Simulation summary

Compound & Space group & Case & Method & Remark & Result & experimental value \\
\hline
Ba$_2$O$_6$PbZr & P4/mmm, #123 & -0.5% equibiaxial strain in (110) & r2SCAN meta-GGA & - & calculated direct gap E$_g$,dir 1.958 eV & - \\
zinc-blende GaSb & F-43m & - & DFT (PBE) & - & volume 30.0 Å³/atom & - \\
LaCuOSe & P4/nmm & -2.4% biaxial strain in the (001) plane & DFT (PBEsol) & - & static k value 18.8 & - \\
HLi$_2$N & R3m, #160 & - & r2SCAN+rVV10 & doubtful: it includes the strain energy of another functional's geometry & E$_{form}$ -0.54 eV per atom & HLi2N (cubic): formation enthalpy = -221 kJ/mol (298 K) \\